Simulation summary

## vacancy-ordered double perovskite Cs2TeBr6
r2SCAN+rVV10 results
nearest neighbours (Te–Br): 2.72 Å
nearest neighbours (Cs–Br): 3.84 Å

## orthorhombic Ca2Cu (space group Pnma)
r2SCAN+rVV10 results
electrons per atom (filled shells, Cu 3d): 9.9
band centre from the Fermi level (filled shells, Cu 3d): -3.12 eV